Calculated properties

- SnGe3S2Te2 (#6), point defect Sb_Ge (next to 1 S), on 1 of 12 sublattice sites: HSE06 (remark: doubtful: it includes the strain energy of another functional's geometry) substitutional energy 0.83 eV